1. Zr2TiSnTe8 (space group P2/m), sheet, 2 layers: HISS theoretical band-gap energy 0.00 eV
2. CoRuScZr (space group F-43m), (1 1 0) surface plane, 6.7 Å thick film: BEEF-vdW theoretical band-gap energy 0.00 eV
3. Pd2Ni6N (space group Fm-3m), (111) surface, 12.7 Å film: r2SCAN theoretical band-gap energy 0.00 eV
4. Al3As5B2 (space group Imm2), (1 0 0) surface plane, 3.7 Å thick film: HISS theoretical band-gap energy 2.51 eV
5. AgAu5 (space group Cmmm), (1 0 0) surface plane, 12.4 Å thick film: PBEsol+D3(BJ) theoretical band-gap energy 0.00 eV
6. Ca2InPd4Sn, thin (10-10)-oriented layer, ~8 Å thick, outermost Ca replaced by Mg: HSE06 theoretical band-gap energy 0.00 eV
7. CoLaSb2 (space group P4/nmm), (1 0 1) surface plane, 8.0 Å thick film: HSE06 theoretical band-gap energy 0.00 eV
8. YLuGe2O7 (space group C2): HSE06 theoretical band-gap energy 5.75 eV